| Formula | Space group | Case | Theory | Remark | Result |
|---|---|---|---|---|---|
| breaking of the Zn-Se bond in a cluster model of ZnSe, Zn(OH)(H2O)2-SeH, on reaction with HF in the aqueous phase | - | 3 extra explicit H2O, [etchant] = 1 M, incoming ligand coordinates to the metal first | r2SCAN-D4/SMD//B3LYP-D4 | this method missed its lab check; the change with temperature is unreliable; the metal has fewer neighbors than in many solids, so may react far more easily than its film; the metal may hold too few waters; ωB97M-V's barriers on metals are below measured ones | log10 of the Eyring rate per bond in s⁻¹ (80 °C, 1 mol/L of etchant) 3.9 |
| single Sn adatom at a close-packed step of Ir(100) | - | - | transition-state theory on PBEsol with r2SCAN+rVV10's prefactor | the same calculation in r2SCAN+rVV10 missed its lab check on barriers | rate per path of descending the step by a hop (25 °C) 1.6e-06 s⁻¹; rate per path of descending the step by a hop (100 °C) 0.0074 s⁻¹; rate per path of descending the step by a hop (250 °C) 110 s⁻¹; rate per path of descending the step by a hop (400 °C) 22000 s⁻¹ |
| monoclinic HfO2 | - | nearest-neighbor Al_{Hf}–Li_{i} pair, charge +1, spin 1/2, about C1 symmetry, nucleus: O with 1 Al at 1.90 Å, 1 Li at 1.92 Å, 1 O at 2.17 Å and 2 Hf at 2.20 to 2.74 Å, with the most spin | HSE06 | - | net p spin on the atom (in its PAW sphere) 0.440 electrons |
| Ti(CH3CH(CH3)O)4* -> Ti(CH3CH(CH3)O)3* + CH3CH(CH3)O* on Si-terminated C54-TiSi2(111) with 7.7×10¹⁴ Cl cm⁻² preadsorbed | - | periodic surface cell of 1.82 square nanometres | harmonic transition-state theory on r2SCAN+rVV10//rev-vdW-DF2 | the same calculation in rev-vdW-DF2 missed its lab check on clean surfaces' barriers; the surface itself rearranges; the layer rearranges into a higher form than its reference, and a lower one may exist; may include a further rebuilding of the surface; any barrier to entering the layer is left out; may be too fast, as any rise to the separated fragments isn't counted | log10 of the reaction probability per collision from the gas (300 °C, if the layer doesn't block it) -12.6 |
| amorphous phase of In-Ga-Zn-O with 3:1:1 cation stoichiometry | - | In atom (neighbours O at 2.14, 2.15, 2.20, 2.20 and 2.31 Å; H at 1.89 Å; nearest metal Zn at 3.05 Å; 1.89 Å from the defect) at interstitial H (charge -1; as H on metal; nearest metals In at 1.9 Å, In at 2.2 Å, Ga at 2.8 Å, Zn at 2.9 Å and In at 2.9 Å) | HSE06 ΔSCF on r2SCAN geometries | not checked against measurements; a learned potential made the glass; usually not the lowest form at this charge; without the cell's charged background, about 0.2 eV higher per unit of positive charge | core-level In 3d binding-energy shift (relative to its element's mean in the defect-free film) -0.47 eV |
| a-InZnO (In:Zn = 1:3) | - | Zn atom (bonded to 4 O; 3.46 Å from the defect) at interstitial H (charge -1; as H on metal; nearest metals Zn at 1.6 Å, Zn at 1.7 Å, Zn at 2.7 Å, In at 2.9 Å and Zn at 3.2 Å) | LAK on r2SCAN geometries | such values missed their lab check; a learned potential made the glass; usually not the lowest form at this charge; includes a lasting rearrangement of the glass | quadrupole coupling C_Q of ⁶⁷Zn 16.7 MHz |
| α-quartz SiO2 | P3_221, No. 154 | nearest-neighbor As_{Si}–Ga_{Si} pair, charge +1, spin 1/2, about C1 symmetry, nucleus: Si with 4 O at 1.59 to 1.70 Å, 1.7 Å from the atom with the most spin | r2SCAN on HSE06 geometries | HSE06, which gave the structure, may spread the hole too far; the isotropic part lacks core polarization | isotropic ²⁹Si hyperfine coupling a 29.8 MHz; axial ²⁹Si hyperfine coupling b (A∥ = a + 2b) -0.41 MHz |
| AlTi2N | P6_3/mmc, No. 194 | interstitial In (In_{i}) diffusion | r²SCAN | - | magnetic moment of In (in the lowest state) 0 μB; relaxation volume (in the lowest state) 17.2 Å³; shortest In-Ti distance (in the lowest state) 2.84 Å; shortest In-Al distance (in the lowest state) 3.00 Å |
| gaseous ZnEt(SMe) | - | name: ethyl(methanethiolato)zinc | G0W0@ωB97X-D3(BJ)//ωB97X-D3(BJ) | not checked against measurements | binding energy of occupied level 14 (counted from the highest, with levels of like energy grouped) 23.8 eV; binding energy of occupied level 15 (counted from the highest, with levels of like energy grouped) 23.9 eV |
| dissociation of adsorbed Ni(CH2CHCH2)2 into adsorbed Ni(CH2CHCH2)(CH2CHCH) and H on CH3-precovered Ni/Si-terminated NiSi(111) (5.2 CH3/nm²) | - | periodic surface cell of 1.16 square nanometres | harmonic transition-state theory on optB88-vdW//rev-vdW-DF2 | the same calculation in rev-vdW-DF2 missed its lab check on clean surfaces' barriers; the surface itself rearranges; the layer rearranges into a higher form than its reference, and a lower one may exist; may be too fast, as any rise to the separated fragments isn't counted | log10 of the forward rate constant in s⁻¹ (200 °C) -6.2; log10 of the forward rate constant in s⁻¹ (300 °C) -3.5; log10 of the forward rate constant in s⁻¹ (400 °C) -1.5; log10 of the reaction probability per collision from the gas (300 °C, if the layer doesn't block it) -14.7 |
| fluorinated (-111) surface of monoclinic ZrO2 with 18.0 F atoms per nm² | - | reaction Zr(CH3)2* + 2 F* → Zr vacancy + ZrF2(CH3)2(g) at a top Zr atom (originally bonded to 6 F; already out on the surface, 6.4 Å from its lattice site), on a reconstructed surface, cell area 1.33 nm² | RPBE//r2SCAN+rVV10 | not checked against measurements; includes a rearrangement of the surface; the surface has many rebuilt forms, and lower ones may exist; the surface is metastable, as it has a lower form | desorption energy of the etch product -0.44 eV |
| hexagonal GaN | - | Re_{Ga}, charge +3, spin 1/2, about Cs symmetry, nucleus: Ga with 4 N at 1.91 to 2.05 Å, 3.28 Å from the atom with the most spin, mean of 4 alike | DD-PBE0 on HSE06 geometries | the isotropic part lacks core polarization | isotropic ⁶⁹Ga hyperfine coupling a 55.6 MHz; axial ⁶⁹Ga hyperfine coupling b (A∥ = a + 2b) 6.02 MHz |